{"compound": "Mo (molybdenum)", "space_group": "Im-3m, No. 229", "system": "pair of an off-centre F in a vacant Mo site and a substitutional S on the Mo site, cell with 108 lattice sites, actual separation 5.00 Å, nominal site separation 4.46 Å, no bridging host atom, F 5-fold coordinated to Mo", "method": "PBEsol on rescaled r2SCAN geometries", "remark": "the same calculation in r2SCAN missed its lab check on indium's pairs in Cu and Ag; may include binding to the vacancy beside F", "binding energy Eb (positive values indicate an attractive interaction) [eV]": -0.016}
{"compound": "amorphous Al2O3 surface at a coverage of 7.2 OH per nm²", "system": "C atom (in a molecule with no bond to the surface; bonded to 2 H, N and C; one of 2 alike) of intact adsorbed SiMe3(NEt2), adsorbed at a surface density of 0.90 × 10¹⁴ per cm²", "method": "r2SCAN on r2SCAN+rVV10 geometries", "remark": "one small patch, and a learned potential made the glass; the surface is metastable, as it has a lower form", "Bader effective charge of carbon in the ground state [e]": 0.38, "Bader charge on core-ionised C, counting the hole's positive charge [e]": -0.76, "adsorbate Bader electron gain in the core-hole state (overstates charge transfer)": 0.07}
{"compound": "amorphous In-Ga oxide (In:Ga = 1:2)", "system": "O atom (bonded to 1 In and 2 Ga; 3.29 Å from the defect) at interstitial H (charge -1; as a hydroxyl; nearest metals Ga at 2.4 Å, Ga at 2.4 Å, Ga at 2.5 Å, Ga at 2.7 Å and In at 2.9 Å)", "method": "LAK on r2SCAN geometries", "remark": "such values missed their lab check; a learned potential made the glass; metals trap two of the electrons, and in HSE06 such forms are almost never as stable as charge +1; includes a lasting rearrangement of the glass", "¹⁷O quadrupolar coupling constant C_Q [MHz]": 4.23}
{"compound": "an adlayer of atomic N on Si/Ti-terminated Ti5Si3(0001)", "system": "1.44 nm² cell", "method": "optB88-vdW//rev-vdW-DF2", "remark": "not checked against measurements; the surface itself rearranges; a forced packing, past saturation; the program warned about an electronic state", "mean formation energy per adsorbate at 20.1 per nm², against N2(g) [eV]": -1.46}
{"compound": "hydroxylated monoclinic ZrO2(-111), with 4.5 bridging OH per nm²", "system": "Si atom (in ClH2Si; bonded to 2 H and Cl, and to 2 O of the surface) of the adsorbed product of the step O-H* + SiH2Cl2 → O-SiH2Cl* + HCl, coverage 0.75 per nm²", "method": "HSE06 ΔSCF on r2SCAN+rVV10 geometries", "remark": "not checked against measurements; the product may have lower forms", "Si 2p3/2 core-level shift relative to Si bonded to 2 H and 2 Cl in gas-phase SiH2Cl2 [eV]": -2.64}
{"compound": "V_O in a-In-Ga-Zn-O (In:Ga:Zn = 1:1:2)", "system": "162-atom supercell, sample 4", "method": "HSE06 (relaxed in HSE06)", "remark": "a learned potential made the glass; not checked against measurements; corrected for the glass's own relaxation", "percolation barrier for migration, referenced to the deepest site, charge +2 [eV]": 1.23}
{"compound": "rutile SnO2", "space_group": "P42/mnm", "system": "P on O's site, net spin 1 μB at charge +4 and 0 μB at charge +3", "method": "HISS", "remark": "it has rearranged away from the named sites; one charge is never the lowest (negative U); the same atoms are lower as another defect; an unsure charge correction", "mass-weighted atomic displacement between the relaxed +4 and +3 charge states [amu^½ Å]": 2.01, "ΔR_max between charge states +4 and +3 [Å]": 0.12}
{"compound": "dehydrated a-SiO2 (strained, exposed Si sites, 1.4 free OH nm⁻²)", "system": "C atom (bonded to 3 H and C; 1.8 Å above the adsorbate-free surface's top heavy atom) of intact adsorbed Hf(MeCp)2Me(OMe), adsorbed at a surface density of 0.69 × 10¹⁴ per cm²", "method": "HSE06 ΔSCF on r2SCAN+rVV10 geometries", "remark": "not checked against measurements; one small patch, and a learned potential made the glass; the surface is metastable, as it has a lower form", "core-level C 1s binding-energy shift (relative to C bonded to 3 H and C in gaseous Hf(MeCp)2Me(OMe), 1.50 Å from its heavy neighbour) [eV]": -0.06}